Task: estimate the DSH result for vanadium at the Mo position (site 2 of 2) in Ca3MoO6 [R-3, no. 148] (1 in 4).
Answer: computed largest eigenvalue gap in the neighborhood of the Fermi level 2.833 eV, computed gap between the highest occupied and lowest unoccupied levels 1.903 eV, total magnetization of the cell 1 Bohr magnetons and maximum site-projected spin moment 0.215 Bohr magnetons

Q: What does r2SCAN+D3(BJ)-ATM give for a (110)-oriented slab of MgF2 (about 10 Å thick)?
A: The computed E_gap is 6.8 eV.

Q: What does r2SCAN meta-GGA give for Hf2Au3 [P4/nmm, no. 129]?
A: The atomic volume is 19 A^3/atom.

Q: What does BLYP give for a (11-20)-oriented slab of CuO2Br (about 9 Å thick (on the ordered crystal's own axes), with Ni for the outermost Cu)?
A: The WF is 5.6 eV.

Task: estimate the r2SCAN+SOC result for Sc substituting for Ti (3-fold site) in Hf2Ti3Al2C3 [R-3m] (1 in 12) (remark: doubtful: it includes the strain energy of another functional's geometry).
Answer: substitutional energy 0.4 eV

Q: What does PBEsol+D3(BJ) give for Hg3STe2 [C2]?
A: The computed largest eigenvalue gap in the neighborhood of the Fermi level is 0.992 eV and the computed gap between the highest occupied and lowest unoccupied levels is 0.992 eV.

Q: What does optB88-vdW give for LaPdGa2Si [C2, no. 5]?
A: The DOS within ~0.4 eV of EF is 0.297 states/eV per atom.

Task: estimate the DFT (PBEsol) result for the (110) surface of Cu2HgSiS2Se2 [Fmm2] (8.3 Å film).
Answer: ionization energy 5.5 eV

Q: What does HSE06 hybrid DFT give for the (10-10) surface of Zr6Ga2Al [P-62m] (13.0 Å film)?
A: The WF is 3.6 eV.

Task: estimate the r2SCAN meta-GGA result for the (11-20) surface of Pb2SnSSe2 [P-3m1] (6.3 Å film).
Answer: mean nearest-neighbor separation 2.815 Å, vertical distance between the film's topmost and bottommost nuclei 4.072 Å and closest atom–atom distance 2.737 Å

Q: What does r2SCAN meta-GGA give for the neutral Ga vacancy (site 2 of 2) in InGa6N7 [R3, no. 146] (28-atom cell)?
A: The computed largest eigenvalue gap in the neighborhood of the Fermi level is 0.591 eV and the computed gap between the highest occupied and lowest unoccupied levels is 0.581 eV.

Q: What does PET-OMAD-S (machine-learned potential) give for Sn6SiGe3 [Imm2]?
A: The heat of formation is 0.1 eV/atom.

Q: What does HSE06 hybrid DFT give for a (100)-oriented WPt3 surface [Pmmn, no. 59] (4.5 Å film) (remark: doubtful: it includes the strain energy of another functional's geometry)?
A: The surface energy is 2.0 J m-2.

Task: estimate the AM05 result for Co at the Si position in Y5Si3 [P63/mcm, no. 193] (1 in 12) (remark: doubtful: it includes the strain energy of another functional's geometry).
Answer: substitutional energy 2.4 eV

Task: estimate the DFT (PBEsol) result for NiAl2Ru2 [P4/m, no. 83].
Answer: heat of formation -0.5 eV/atom

Task: estimate the HSE06 hybrid DFT result for AlInGa3P5 [Cm, no. 8].
Answer: avg. distance from In to its 4 NNs 2.517 Å and avg. distance from Al to its 4 NNs 2.377 Å